{"compound": "α-Al2O3", "space_group": "R-3c", "system": "C on Al's site next to interstitial O", "method": "HSE06 hybrid DFT", "transition level above valence band (+2/+1) [eV]": 1.57, "transition level below conduction band (+2/+1) [eV]": 6.54, "transition level above valence band (+1/-1) [eV]": 2.98, "transition level below conduction band (+1/-1) [eV]": 5.12, "transition level above valence band (-1/-3) [eV]": 5.44, "transition level below conduction band (-1/-3) [eV]": 2.66}
{"compound": "Ga4SnO7", "space_group": "Pmn2_1", "system": "H_i center, in the growth that favours it most", "method": "r2SCAN with HSE06 band edges", "formation energy with Fermi level in mid gap [eV]": 0.45}
{"compound": "Ca2BN2H", "space_group": "Pnma", "system": "(1 0 0) facet, Ca termination above H, from the bulk band edges", "method": "r2SCAN meta-GGA", "electron affinity [eV]": 0.2}
{"compound": "LaV2Al20", "space_group": "Fd-3m", "system": "(1 0 0) facet, 4 Al termination above Al", "method": "r2SCAN meta-GGA", "work function [eV]": 4.3}